DFT results

| crystal | system | method | remark | absolute IR intensity A per cell (E-field perpendicular to the surface) [km/mol] |
|---|---|---|---|---|
| H-terminated Si<sub>0.5</sub>Ge<sub>0.5</sub>(100)-(2×1) (one H per dimer atom) | band of the twist of CH2 bonded to C and N (3 modes per cell) at the reacting site after the step Si-H* + Hf(NEtMe)4 → Si-Hf(NEtMe)3* + HNEtMe, A<sub>cell</sub> = 1.2 nm² | DFT (PBEsol) | not checked against measurements; one random arrangement of the alloy; the product may have lower forms | 3.0 |